Calculated properties

When a Zn atom (bonded to 5 O; 3.69 Å from the defect) at an O vacancy holding two H (charge +2; as one H on metal and a hydroxyl; the missing O was bonded to 3 In and 1 Zn; nearest metals In at 2.0 Å, In at 2.3 Å, In at 2.4 Å, Zn at 2.4 Å and Zn at 3.0 Å) in amorphous-phase InGaZnO4 is calculated with LAK on r²SCAN geometries (remark: such values missed their lab check; a learned potential made the glass), the nuclear quadrupole coupling constant C_Q of ⁶⁷Zn is 31.5 MHz. When B-steps, running along a close-packed direction with triangular microfacets, on the (111) surface of NiSi2 (C1 (fluorite), unreconstructed, vicinal plane: (110), terrace: 4.4 Å wide with a complete Si-Ni-Si top layer, step: one layer high and stoichiometric, edge: most stable in PBEsol at the centre of the chemical potential window, lowest coordination number: 6 (Ni), site: Ni with coordination number 6 within 2.80 Å) is calculated with PBEsol, the displacement u⊥ from the bulk lattice site (normal to the vicinal plane, positive outwards) is -0.04 angstrom, the average relative bond-length change Δd/d_bulk is 0.1 % and the occupied d-band center relative to the Fermi level is -2.75 eV. When the reaction AlH(CH3)2Cl* + TaCl4* → Ta(CH3)Cl4* + AlH(CH3)Cl* on Al-terminated Al3Ta(110) is calculated with harmonic transition-state theory on rev-vdW-DF2 (remark: this method missed its lab check on barriers; the program warned about an electronic state; the saddle is only one stage's, and another may be higher; the barrier may be too low, as DFT didn't follow the whole path; DFT didn't follow the whole path), the log10 of the forward rate coefficient in s⁻¹ per surface site at 200 °C, for unit coverages of the reactants is -10.6, the log10 of the forward rate coefficient in s⁻¹ per surface site at 300 °C, for unit coverages of the reactants is -6.9 and the log10 of the forward rate coefficient in s⁻¹ per surface site at 400 °C, for unit coverages of the reactants is -4.2. We ran r²SCAN + Boltzmann transport with a constant mean free path on B2 ScIr [Pm-3m, #221] (DFT-r2SCAN optimised crystal structure) (remark: not checked against measurements) and found that its orbital MR (B ⊥ I, Bλ = 100 T nm, three-axis average) is 4.8 %, its orbital MR (B ⊥ I, Bλ = 1000 T nm, three-axis average) is 110 %, its ordinary (orbital) longitudinal magnetoresistance averaged over three axes at a field–mean-free-path product of 100 T nm is 0.39 % and its ordinary (orbital) longitudinal magnetoresistance averaged over three axes at a field–mean-free-path product of 1000 T nm is 2.6 %. We ran ωB97X-D3(BJ) on gaseous MoCl5(NHMe2) (name: pentachloro(dimethylamine)molybdenum) and found that its shortest center-to-ligand Mo-Cl distance is 2.201 angstrom, its longest center-to-ligand Mo–Cl distance is 2.306 angstrom, its distance between the molybdenum and nitrogen atoms is 2.336 angstrom, its smallest ∠(Cl–Mo–Cl) is 87 degrees, its θ_max(Cl–Mo–Cl) is 164 degrees and its minimum Cl-Mo-N angle is 79 degrees. When SrAg [Pnma, #62] (r2SCAN-optimized geometry with lattice parameters b < c < a) is calculated with LAK, the areal ballistic conductance for transport normal to the (001) plane is 0.270 ×10¹⁵ S/m², the areal ballistic conductance for transport normal to the (100) plane is 0.341 ×10¹⁵ S/m², the areal ballistic conductance for transport normal to the (010) plane is 0.366 ×10¹⁵ S/m², the areal ballistic conductance for transport normal to the (110) plane is 0.390 ×10¹⁵ S/m², the areal ballistic conductance for transport normal to the (101) plane is 0.282 ×10¹⁵ S/m² and the areal ballistic conductance for transport normal to the (011) plane is 0.341 ×10¹⁵ S/m². We ran r²SCAN-D4/SMD//B3LYP-D4 on the aqueous reaction Si(NH2)2F-NHSiH3 + F⁻ (Si–N cleavage, SiN_x cluster model) (microsolvated by 2 extra waters, 1 mol/L etchant, associative route) (remark: this method missed its lab check) and found that its ΔG of the reactant complex vs. separated reactants (25 °C) is 17.8 kJ mol⁻¹, its G_rel of the Si–O bond-forming, H-transfer transition state TS1 (25 °C, zero at separated reactants) is 68.8 kJ mol⁻¹, its G(first intermediate, adduct) − G(separated reactants) at 25 °C is 32.4 kJ mol⁻¹, its Gibbs free energy of TS2 (2 H transfers) relative to the separated reactants at 25 °C is 33.7 kJ mol⁻¹, its Gibbs free energy of the second intermediate (adduct) relative to the separated reactants at 25 °C is -18.6 kJ mol⁻¹ and its TS3 free energy referenced to the free reactants (Si-F bond making, 25 °C) is 50.5 kJ mol⁻¹. When the dissociation of adsorbed CH3CH2CHC into adsorbed CH3CHCHC and H on Ir(111) is calculated with rev-vdW-DF2 (remark: not checked against measurements), the ΔE of reaction with adsorbates at infinite separation is 0.01 eV. We ran CCSD(T)//ωB97X-D3(BJ) on the gas-phase dissociative ionization e⁻ + InMe(AsH3) → In(AsH3)⁺ + CH3 + 2 e⁻ (remark: not checked against measurements) and found that its thermochemical threshold at 0 K is 7.52 eV. We ran r2SCAN on an In atom (bonded to 4 O; 3.34 Å from the defect) at an O vacancy (charge 0; the missing O was bonded to 3 In; nearest metals In at 1.4 Å, In at 2.1 Å, In at 2.4 Å, In at 3.3 Å and In at 3.3 Å) in amorphous indium-zinc oxide (2:1 In:Zn) (remark: such values missed their lab check, which had only other elements; a learned potential made the glass) and found that its ¹¹⁵In quadrupolar coupling constant C_Q is -242 MHz and its electric-field-gradient (EFG) asymmetry η is 0.71. When a Ga atom (bonded to 5 O; 3.75 Å from the defect) at interstitial H (charge -1; as H on metal; nearest metals In at 1.9 Å, In at 1.9 Å, Ga at 2.7 Å, Ga at 2.8 Å and Ga at 3.3 Å) in amorphous In-Ga oxide (In:Ga = 1:2) is calculated with r2SCAN (remark: not checked against measurements; a learned potential made the glass; usually not the lowest form at this charge; without the cell's charged background, about 0.2 eV higher per unit of positive charge; with the core hole its sign may differ), the Ga 1s binding energy shift without final-state effects, relative to the Ga average in the defect-free film is 0.17 eV and the Ga 1s binding energy shift in the initial-state approximation, relative to the same atom without the defect is 0.05 eV. When a C atom (bonded to H, C and S, and to O of the surface) of intact adsorbed thiophene on Ru(0001) slab with an ordered (2×2) overlayer of O adatoms in threefold hcp positions (¼ monolayer) (areal coverage of 0.99 per square nanometer) is calculated with PBEsol ΔSCF on r²SCAN+rVV10 geometries (remark: not checked against measurements; partly dissociated, with a bond stretched by over 18%; a bond of the surface opens), the core-level C 1s binding-energy shift (relative to C bonded to H, C and S in gaseous thiophene, after adding the adsorbate-free surface's work function) is 0.18 eV. We ran DLPNO-CCSD(T)/CBS//B3LYP-D4 plus ωB97M-V/SMD solvation with no outer waters on the aqueous equilibrium [Ir(NH3)4(H2O)2]³⁺ + NH3 ⇌ [Ir(NH3)5(H2O)]³⁺ + H2O (remark: the same calculation in ωB97M-V/SMD missed its lab check; the method's mean absolute error on like measurements is 9.5 log units) and found that its log stability constant (log₁₀ K) at 25 °C is 12.4. We ran HSE06 ΔSCF on a Ga atom (bonded to 4 O at 1.88 to 2.15 Å and 1 N at 2.04 Å; bonded to the added N; 1.1 Å into the amorphous InGaZnO4 from the interface) at an O vacancy with added N (charge +1; 0.1 Å into the amorphous InGaZnO4 from the interface) in a stack of amorphous Al2O3 on an amorphous InGaZnO4 substrate (remark: atoms' shifts narrowly missed their lab check; one small model of the interface; includes a wider rearrangement of the stack) and found that its Ga 2p core-level shift (CLS) referenced to the same atom in the defect-free cell is 0.21 eV. When gaseous NiO⁺ (quartet, cation of: nickel monoxide) is calculated with ωB97X-D3(BJ), the q_Hirshfeld(Ni) is 0.96 e, the q_Hirshfeld(O) is 0.04 e, the Hirshfeld ρs(Ni) is 1.54 and the Hirshfeld ρs(O) is 1.46. When an individual Pt atom on the (100) surface of Rh is calculated with r²SCAN+rVV10 (remark: this method missed its lab check on metal adatoms; the program warned about an electronic state), the ΔE_ads from the free atom (negative = exothermic) is -5.734 eV. We ran HSE06 (partly with r²SCAN force constants) + T-matrix and Boltzmann transport on interstitial Li in bixbyite In2O3 [Ia-3] (charge +1, no free-carrier scattering, 1e20 defects/cm³) (remark: the same calculation in r2SCAN missed its lab check on dopants that give free carriers; the defect's scattering is probably a little low) and found that its average inverse relaxation time for phonon-defect scattering at 0.5 THz is 0.0097 ns⁻¹, its average inverse relaxation time for phonon-defect scattering at 1 THz is 0.17 ns⁻¹, its average inverse relaxation time for phonon-defect scattering at 1.5 THz is 0.97 ns⁻¹, its average inverse relaxation time for phonon-defect scattering at 2 THz is 3.8 ns⁻¹, its average inverse relaxation time for phonon-defect scattering at 3 THz is 48 ns⁻¹ and its average inverse relaxation time for phonon-defect scattering at 4 THz is 60 ns⁻¹. We ran r2SCAN on Ge on Si's site in CoSi2 [Fm-3m] (rich limits set by the pure elements or spontaneous vacancies, ignoring other compounds) (remark: not checked against measurements) and found that its E_sol(Ge), Co-rich, μ_Ge = E_bulk(Ge) is 0.16 eV and its E_sol(Ge), Si-rich, μ_Ge = E_bulk(Ge) is 0.77 eV. When a N–vacancy defect pair (N_O–V_Al) in α-Al2O3 (charge -3, spin 1/2, about C1 symmetry, nucleus: Al with 1 N at 1.82 Å and 5 O at 1.89 to 2.01 Å, 1.82 Å from the atom with the most spin) is calculated with DD-PBE0 on HSE06 geometries, the aluminum-27 nuclear quadrupole coupling eQV_zz/h is -10.7 MHz and the spin density integrated over the atom's Voronoi cell is 0.004 electrons. We ran r²SCAN + Boltzmann transport with a constant relaxation time on ZrSi2-type HfSi2 (r2SCAN-optimized geometry with lattice parameters c < a < b) (remark: this method missed its lab check on Hall coefficients for a constant mean free path; so anisotropic that a polycrystal's value can lie far from the mean) and found that its ordinary Hall coefficient R0 at 295 K in a weak field parallel to a (negative for electron-like carriers) is -17.0 ×10⁻¹⁰ m³/C, its 295 K ordinary Hall coeff. (low field, B along b, − for electrons, + for holes) is -2.24 ×10⁻¹⁰ m³/C, its weak-field ordinary Hall constant at 295 K for a c-axis field (positive if hole-like) is -19.8 ×10⁻¹⁰ m³/C and its low-field ordinary Hall constant at 295 K, averaged over field directions (positive if hole-like) is -13.0 ×10⁻¹⁰ m³/C. We ran r²SCAN+rVV10 on the etch step (*Si)SiF3 + HF(g) → *SiH + SiF4(g) (HF breaking the last Si-Si back bond; once the site has reacted with 2 HF) on (110)-oriented silicon in which every top surface atom carries one H atom (simulation box with 1.25 nm² in-plane area) (remark: may include the relief of strain in an etched pit) and found that its outward surface dipole change per cell from before to after the step, with any gas-phase product removed is 0.16 e Å. We ran rev-vdW-DF2 on the surface reaction CH3NCH2_ads → CH3NCH_ads + H_ads on CoSi(100), Co/Si termination (remark: not checked against measurements) and found that its ΔE of reaction with adsorbates at infinite separation is 0.34 eV. When a C atom (in CH3Cl3Mo; bonded to 3 H and Mo) of the adsorbed product of the step O-MoCl4* + AlMe3 → O-MoMeCl3* + AlMe2Cl (earlier: MoCl5 binds at O-H and loses Cl as HCl) on α-cristobalite SiO2 (101) with silanol number αOH = 4.9 nm⁻² (single silanols) (areal coverage of 0.61 per square nanometer) is calculated with r²SCAN ΔSCF on r²SCAN+rVV10 geometries (remark: its lab check passed, but had no case like this; the product may have lower forms), the C 1s core-level binding energy (CLBE, from the surface's pre-adsorption vacuum level, aligned to one measured peak) is 290.07 eV. When an F atom (bonded to C; one of 6 alike) of intact adsorbed hexafluoroacetylacetone (enol) on fluorinated monoclinic HfO2(-111), with 18.3 F per nm² (coverage 0.76 per nm²) is calculated with PBEsol ΔSCF on r²SCAN+rVV10 geometries (remark: its lab check passed, but had no case like this; the surface is metastable, as it has a lower form; a bond of the surface opens), the F 1s core-level binding energy (CLBE, from the surface's pre-adsorption vacuum level, aligned to one measured peak) is 694.29 eV. When InEt3 adsorbed on bare Cu(111) (coverage 0.67 per nm², reacted: split into InC4H10 (on Cu) and C2H5 (on Cu), 1 In-C bond opened) is calculated with vdW-DF2 (remark: the same calculation in r2SCAN+rVV10 missed its lab check; other products may be lower), the reaction energy for chemisorption from the gas, with reaction at the surface (negative = exothermic) is -0.98 eV. We ran HISS on an As dangling-bond centre with one As, one Ga and one In neighbour near the interface of Al2O3 and As-terminated In0.5Ga0.5As(001) (0.9 Å below the upper Al2O3/As-terminated In0.5Ga0.5As(001) interface (interface 1), in the In0.5Ga0.5As) (remark: one site in one model; one charge is only metastable; the carrier is trapped on other atoms nearby; the same calculation in HSE06 failed its lab check on Si and SiC) and found that its +1/0 CTL relative to the In0.5Ga0.5As VBM is -0.26 eV. We ran harmonic transition-state theory on r²SCAN+rVV10//rev-vdW-DF2 on the reaction SiI* → I* + Si* on Si-terminated TaSi2(10-12) (remark: the same calculation in rev-vdW-DF2 missed its lab check on barriers; the saddle is mainly another motion than the bond's breaking) and found that its lg(k_fwd/s⁻¹) at 200 °C is 6.5, its lg(k_fwd/s⁻¹) at 300 °C is 7.5 and its lg(k_fwd/s⁻¹) at 400 °C is 8.2. We ran CCSD(T)//PBE0-D3(BJ) on the gas-phase reaction BMe2(iBu) → BHMe2 + Me2C=CH2 (remark: not checked against measurements) and found that its enthalpy of reaction at 298 K is 115.7 kJ mol⁻¹. When germanium-doped wurtzite AlN (12.5% of the cation sites) with 4.17% compensating cation vacancies (0 GPa, Al40Ge6N48 quasirandom supercell, single configuration) is calculated with r²SCAN+rVV10, the average AIM (Bader) charge of Al is 2.50 e, the average AIM (Bader) charge of Ge is 2.08 e and the average AIM (Bader) charge of N is -2.34 e. When SiHSiH⁺ formation from gas-phase Si2H3 (e⁻ + Si2H3 → SiHSiH⁺ + H + 2e⁻) (parent molecule: disilenyl radical) is calculated with CCSD(T)//ωB97X-D3(BJ) (remark: not checked against measurements), the thermochemical threshold at 0 K is 10.27 eV. When an adlayer of atomic Si on Si-terminated TiSi(210) (axes b < c < a) (0.97 nm² cell) is calculated with RPBE//rev-vdW-DF2 (remark: not checked against measurements; lies above a mixture of thinner and denser layers in rev-vdW-DF2), the adsorbate formation energy averaged over the layer, 4.1 nm⁻², with chemical potentials set by SiH4(g) and H2(g) is 0.05 eV, the adsorbate formation energy averaged over the layer, 6.2 nm⁻², with chemical potentials set by SiH4(g) and H2(g) is 0.07 eV, the adsorbate formation energy averaged over the layer, 8.2 nm⁻², with chemical potentials set by SiH4(g) and H2(g) is 0.08 eV, the adsorbate formation energy averaged over the layer, 10.3 nm⁻², with chemical potentials set by SiH4(g) and H2(g) is 0.04 eV and the adsorbate formation energy averaged over the layer, 12.3 nm⁻², with chemical potentials set by SiH4(g) and H2(g) is 0.04 eV. When the gas-phase reaction SiMe(NMe2)3 + NH3 → Si(NH2)(NMe2)3 + CH4 is calculated with ωB97M-V//PBE0-D3(BJ), the enthalpy of reaction at 298 K is -66.6 kJ mol⁻¹, the Gibbs free energy of reaction at 298 K and 1 bar is -65 kJ mol⁻¹, the Gibbs free energy of reaction at 500 K and 1 bar is -64 kJ mol⁻¹ and the Gibbs free energy of reaction at 700 K and 1 bar is -63 kJ mol⁻¹.